DFT results

Crystal; Symmetry; System; Functional; Remark; Result
amorphous ternary oxide containing indium and gallium in a mole ratio of 1 to 1; -; "In atom (neighbours O at 2.06, 2.10, 2.16 and 2.21 Å; H at 1.80 Å; nearest metal Ga at 3.14 Å; 1.8 Å from the defect) at an O vacancy holding two H (charge 0; as two H on metals; the missing O was bonded to 3 In and 1 Ga; nearest metals In at 1.9 Å, In at 2.1 Å, Ga at 2.4 Å, In at 2.5 Å and In at 3.9 Å)"; HSE06 ΔSCF on r2SCAN geometries; "not checked against measurements; a learned potential made the glass"; In 3d core-level binding energy shift relative to the In average in the defect-free film -0.20 eV
α-quartz silicon(IV) oxide; -; Hf_Si-Mg_Si complex, charge -1, spin 1/2, about C1 symmetry, nucleus: Si with 4 O at 1.58 to 1.62 Å, 4.99 Å from the atom with the most spin; hybrid DFT (HSE06); "HSE06, which gave the structure, may spread the hole too far; the isotropic part lacks core polarization"; "²⁹Si principal hyperfine coupling constant (smallest in magnitude) -0.37 MHz; middle principal silicon-29 HFC value by magnitude -0.44 MHz; largest-magnitude principal component of A(²⁹Si) -1.10 MHz"
clean Ir(111) surface after uptake of 1.3 O atoms/nm²; -; 0.76 nm² slab cell; RPBE//r2SCAN+rVV10; r2SCAN+rVV10 missed its lab check on level shifts; "E_vac − E_F 5.43 eV; Δφ vs. the unmodified surface 0.07 eV"
Nb_2 cluster on the clean ZrN(100) surface; -; most stable cluster geometry obtained, surface reaction not included; DFT-PBEsol; "the same calculation in r2SCAN+rVV10 missed its lab check; the program warned about an electronic state"; cluster binding energy per atom with respect to atoms in vacuum (> 0 if bound) 5.70 eV
zinc telluride; -; point defect Sn_Zn, spin magnetic moments of 1 and 0 μB in charge states +1 and 0, respectively; hybrid DFT (HSE06); such values missed their lab check; "Franck–Condon shift d_FC in charge state +1, from the geometry of charge state 0 0.26 eV; Huang-Rhys parameter for charge state +1, from the relaxed geometry of charge state 0 20; energy of the effective phonon mode at charge +1, 1D configuration coordinate for the +1/0 transition 12 meV; Franck–Condon shift d_FC in charge state 0, from the geometry of charge state +1 0.28 eV; Huang-Rhys parameter for charge state 0, from the relaxed geometry of charge state +1 21; energy of the effective phonon mode at charge 0, 1D configuration coordinate for the +1/0 transition 12 meV"
antipolar Pbca phase of HfO2 with 6.25% Ce substitution on the cation sublattice; -; epitaxial constraint: polar phase (001), biaxial strain +1%, orientation of lowest energy for this phase, 1 SQS, Hf30Ce2O64; HSE06 on r2SCAN+rVV10 geometries; not checked against measurements; energy above the polar Pca2_1 film -8.1 meV per formula unit
a-In–Ga–Zn–O with cation ratio In:Ga:Zn = 3:1:1; -; "O atom (bonded to 3 In and 1 Zn; 2.59 Å from the defect) at an O vacancy holding two H (charge 0; as two H on metals; the missing O was bonded to 4 In; nearest metals In at 2.1 Å, In at 2.2 Å, In at 2.4 Å, In at 2.6 Å and In at 3.8 Å)"; DFT (r2SCAN); "such values missed their lab check; a learned potential made the glass; the structure isn't a minimum in HSE06"; "¹⁷O quadrupolar coupling constant C_Q 2.41 MHz; η_Q 0.48"
bare Cu(111); -; reaction SiH3(NiPr2) → SiH3* + NiPr2* (dissociative adsorption), 0.88 nm² cell; transition-state theory on rev-vdW-DF2//r2SCAN+rVV10; r2SCAN+rVV10 missed its lab check on barriers; "log10[k(100 °C)/s⁻¹], starting from the adsorbed state -2.8; log10[k(200 °C)/s⁻¹], starting from the adsorbed state 0.5; log10[k(300 °C)/s⁻¹], starting from the adsorbed state 2.8; log10[k(400 °C)/s⁻¹], starting from the adsorbed state 4.3"
Co substituting for Sc at the Σ11 (113)[1-10] symmetric tilt grain boundary in L12 Al3Sc; -; 0.9 solute atoms per nm²; DFT (r2SCAN); -; "shortest Co–Al interatomic distance 2.42 Å; Co solute Bader net charge -2.00 e; Δδ_n (normal expansion, relative to clean GB) -0.07 Å"
ferroelectric orthorhombic hafnium(IV) oxide; -; point defect C_O, charge +2, at a 4-fold site of O, C1 symmetry, atom: the defect's C, with 2 O and 3 Hf as neighbours; DFT (r2SCAN); -; "Einstein frequency along the stiffest axis (all other atoms fixed) 776 cm-1; single-atom vibrational frequency along the axis of intermediate stiffness with all other atoms frozen 707 cm-1; Einstein wavenumber along the softest principal axis (all other atoms fixed) 490 cm-1"
reaction Ru(cymene)(chd)* + O* → Ru(chd)* + cyclo[C(CH(CH3)2)CHCHC(CH3)(O)CHCH]* on Ru(10-11); -; chd: 1,3-cyclohexadiene, cymene: p-cymene; RPBE//rev-vdW-DF2; "the path may rise further; only an estimate, as no saddle converged"; E_TS − E_IS, with the reactants adsorbed separately as the initial state 1.29 eV
the reaction HfI4* + SiI3* → HfI3* + SiI4* on Si-terminated HfSi(210) (axes b < c < a); -; -; harmonic transition-state theory on r2SCAN+rVV10//rev-vdW-DF2; "the same calculation in rev-vdW-DF2 missed its lab check on barriers; an adsorbate has partly split; close to its periodic image, so may depend on the cell's size; the barrier may be too low, as DFT didn't follow the whole path; a much lower path may exist"; "log10 of the forward rate constant in site⁻¹ s⁻¹ at 200 °C and unit coverages -2.1; log10 of the forward rate constant in site⁻¹ s⁻¹ at 300 °C and unit coverages 0.4; log10 of the forward rate constant in site⁻¹ s⁻¹ at 400 °C and unit coverages 2.1"
PtAl2; Fm-3m; fluorite-type structure, in uniaxial strain normal to (110), lateral lattice held; RPBE; past the first instability in r2SCAN; "true stress σ at a tensile strain of 18% 21.0 GPa; true stress σ at a tensile strain of 21% 21.6 GPa; true stress σ at a tensile strain of 24% 21.4 GPa; true stress σ at a tensile strain of 27% 20.5 GPa"
a-In–Ga–Zn–O with cation ratio In:Ga:Zn = 1:3:6; -; 84 O atoms, no defects, quench #8; r2SCAN with semicore states; "such values missed their lab check; a learned potential made the glass"; "mean absolute ¹⁷O quadrupolar coupling constant C_Q over all sites 3.74 MHz; mean absolute ¹⁷O quadrupolar coupling constant C_Q over the 47 sites coordinated by 3 metal atoms 4.72 MHz; mean absolute ¹⁷O quadrupolar coupling constant C_Q over the 37 sites coordinated by 4 metal atoms 2.51 MHz"
the reaction Ti(CH3)Cl3(g) + Si2H6(g) → TiSi2(s) + H2(g) + CH4(g) + 3 HCl(g); -; -; r2SCAN+rVV10//rev-vdW-DF2; this method missed its lab check, putting depositions too far uphill; "ΔE_rxn (electronic) 1.00 eV; reaction Gibbs energy at 200 °C with all gaseous species at partial pressures of 1 bar -0.44 eV; reaction Gibbs energy at 300 °C with all gaseous species at partial pressures of 1 bar -0.74 eV; reaction Gibbs energy at 400 °C with all gaseous species at partial pressures of 1 bar -1.03 eV"
the reaction CH2CHCH2* → CH2CCH2* + H* on Si-terminated NiSi2(111) precovered with 5.2 CH3 per nm²; -; 1.15 nm² cell; rev-vdW-DF2; not checked against measurements; reaction energy with each species adsorbed separately 0.29 eV
magnesium monoxide; -; F_O-Ti_Mg complex, Q = 0, S = 3/2, point group ~Cs; hybrid DFT (HSE06); -; "N↑ − N↓ summed over all F atoms 0.12 electrons; N↑ − N↓ summed over all Mg atoms 0.32 electrons; N↑ − N↓ summed over all O atoms 0.41 electrons; N↑ − N↓ summed over all Ti atoms 2.16 electrons"
diamond-cubic Ge; Fd-3m; Cu on Ge's site, at the measured lattice, charge -1, spin 1, about C3v symmetry, nucleus: Cu with 4 Ge at 2.31 to 2.35 Å, part of the defect and with the most spin; PBEsol on HSE06 geometries; "transition-metal guests' couplings missed their lab check; the ground state is unsure; probably depends on the cell's size; sensitive to the k-mesh; much of the isotropic part may be the PAW potential's error; rough, as it's sensitive to the k-mesh; the orbital term is left out, and may be large"; ⁶³Cu isotropic hyperfine constant -9.06 MHz
free-standing (001) slab of monoclinic (P21/c) HfO2 with 6 cation layers; -; 2×1 cell, bare, 1 Al on Hf sites and 1 F on O sites per 53 Å² cell, dopants in the outermost cation layer; one-shot HSE06 on r2SCAN+rVV10 orbitals and geometries; "not checked against measurements; includes a lasting rearrangement of the host; the k-mesh can miss a band edge"; "dopant-side surface ionization potential 8.78 eV; ionisation potential of the surface furthest from the dopants 8.17 eV; electron affinity (E_vac − E_C), near-dopant face 3.39 eV; EA (far face) 2.78 eV; calculated band-gap energy (counting any surface states) 5.39 eV"
In4AsP3; P-43m, #215; point defect I_P, atomically ordered alloy, each species in equilibrium with its pure elemental phase; r2SCAN+rVV10 with HSE06 band edges; "not converged with the cell's size; not checked against measurements"; "defect formation energy at mid-gap 0.52 eV; favored charge state for the Fermi level at the gap center 2 e"
bare Ta(110) surface; -; ordered monolayer of the phosphonic acid C11H25O3P (R-PO(OH)2 → RPO3H* + ½ H2, R = undecyl); r2SCAN+rVV10 on rev-vdW-DF2 geometries; this kind of calculation missed its lab check; surface coverage that minimizes the energy per molecule (out of 3.72, 4.35 and 5.21) 3.72 molecules/nm²
clean Mo(110) surface; -; C atom (bonded to 3 F, and to Mo of the surface) of intact adsorbed CF3, at a coverage of 0.89/nm²; RPBE ΔSCF on r2SCAN+rVV10 geometries; its lab check passed, but had no case like this; binding energy of the C 1s photoemission line (zero at the Fermi level, calibrated using one measured line) 289.54 eV
sinoite (disilicon dinitride oxide); -; Al_Si-B_Si complex, charge -1, spin 1/2, about C1 symmetry, nucleus: Si with 1 O at 1.62 Å and 3 N at 1.70 to 1.77 Å, 1.77 Å from the atom with the most spin; PBEsol on HSE06 geometries; the isotropic part lacks core polarization; "Si-29 contact hyperfine constant 23.0 MHz; anisotropic HF interaction constant b for ²⁹Si (defined by A∥ = a + 2b) 0.36 MHz"
SiH2I2* dissociation into SiH2I* and I* on Si-terminated Mo3Si(110) with 14.8 preadsorbed F atoms per nm²; -; slab cell with a surface area of 1.35 nm²; harmonic transition-state theory on optB88-vdW//rev-vdW-DF2; "the same calculation in rev-vdW-DF2 missed its lab check on clean surfaces' barriers; the surface itself rearranges; the layer rearranges into a lower form than its reference; an adsorbed state may be short-lived; it may split as it lands; the layer has a lower arrangement that the search missed; counts from the reactant's rearranged layer; the top may be too high, as its layer is in a higher form than the reactant's; may include a further rebuilding of the surface; only an estimate, as no saddle converged"; "log10 k_f(200 °C) in s⁻¹ -15.4; log10 k_f(300 °C) in s⁻¹ -10.7; log10 k_f(400 °C) in s⁻¹ -7.4"
a-In–Ga–Zn–O with cation ratio In:Ga:Zn = 5:1:6; -; 30 In atoms, no defects, quench #6; r2SCAN with semicore states; "such values missed their lab check, which had only other elements; a learned potential made the glass"; "mean absolute ¹¹⁵In quadrupolar coupling constant C_Q over all sites 209 MHz; average magnitude of C_Q(¹¹⁵In) for the 17 In atoms bonded to 5 O 230 MHz; average magnitude of C_Q(¹¹⁵In) for the 13 In atoms bonded to 6 O 181 MHz"
Rh(CO)4 adsorbed on Rh(111) precovered with 6.0 CO per nm²; -; 1.01 nm² cell; rev-vdW-DF2; "a ligand is bound by another atom than usual; the layer rearranges into a higher form than its reference, and a lower one may exist"; "adsorbate net charge from Bader charge analysis -0.30 e; Δφ on adsorption -0.35 eV; maximum harmonic vibrational wavenumber of the adsorbate 2063 cm-1"
cubic aluminum monophosphide; -; point defect B_P; hybrid DFT (HSE06); -; "nearest-neighbor B-Al distance (charge state +1) 2.15 Å; boron displacement from the lattice site in the +1 charge state 0.52 Å"
bilayer of α-In2Se3-type Al2Se3 (fourfold side down) on α-In2Se3-type Al2Se3 (fourfold side up) in AcBbA CbBaC stacking; -; anion positions in capital letters, lowest atomic plane first; HSE06-D3(BJ) on r2SCAN+rVV10 geometries; "not checked against measurements; sensitive to the layer spacing, which this method didn't relax"; energy relative to AcBbA BaAcB stacking -2.94 meV per unit cell
ScAl7N8; Cm, #8; point defect P_i, ordered phase of the alloy; r2SCAN with HSE06 band edges; "a lower state may be missing; an unsure finite-size correction; the host's gap may be too narrow"; "(3+/0) charge transition level above the VBM 2.38 eV; (3+/0) charge transition level below the CBM 2.96 eV"
a-In–Ga–Zn–O with cation ratio In:Ga:Zn = 2:1:2; -; "O atom (bonded to 3 In and 1 Zn; 3.00 Å from the defect) at interstitial H (charge +1; as a hydroxyl; nearest metals Zn at 2.5 Å, In at 2.6 Å, In at 2.7 Å, Zn at 2.9 Å and In at 3.1 Å)"; LAK on r2SCAN geometries; "such values missed their lab check; a learned potential made the glass; the sign means little, as η is near 1"; ¹⁷O quadrupolar coupling constant C_Q 2.92 MHz
amorphous In2O3; -; "O atom (bonded to 4 In; 2.66 Å from the defect) at an O vacancy with one H 2.8 Å away (charge -1; as H on metal; the missing O was bonded to 4 In; the metals nearest to the vacant site are In at 1.8 Å, In at 2.1 Å, In at 2.1 Å, In at 2.6 Å and In at 3.7 Å)"; HSE06 on r2SCAN geometries; "such values missed their lab check; a learned potential made the glass; it may ionize in a larger cell; metals trap two of the electrons, and in HSE06 such forms are almost never as stable as charge +1"; ¹⁷O quadrupolar coupling constant C_Q 2.88 MHz
the aqueous cleavage of the Sn-O bond of Sn(OH)3-OSn(OH)3 (a cluster model of SnO2) by water; -; 6 further explicit waters, in pure water, hydrolysis; LC-ωPBE-D3(BJ)/SMD//B3LYP-D4; "this method missed its lab check; includes the metal's uptake of water; the metal may hold too few waters; forms with a further bridge, which can be much lower, were left out"; "G(TS) − ΣG(isolated reactants) for Sn–O bond cleavage at 25 °C -59.3 kJ/mol; Gibbs free energy change from the separated reactants to the product complex at 25 °C -95.2 kJ/mol"